Calculated properties

InSn3Ni3 [Cm, monoclinic] was studied in DFT-PBE, where its average nearest-neighbor distance at the 6-coordinate In site equals 2.759 angstrom.

Within DFT-PBEsol, YInAl2N4 [P2/m] is found to have an average nearest-neighbor distance at the 6-coordinate In site of 2.316 angstrom.